Simulation summary

interstitial H near the interface of amorphous HfO2 on amorphous SiO2, 0.8 Å into the amorphous SiO2 from interface 1, bonded to 1 O at charge +1, bonded to 1 Hf at charge -1 by HISS (remark: one site in one model; shallow levels aren't counted; includes a wider rearrangement of the stack) → thermodynamically stable charge state with EF at the valence band maximum of amorphous HfO2 1 e, equilibrium defect charge in the n-type limit, EF = EC of amorphous HfO2 -1 e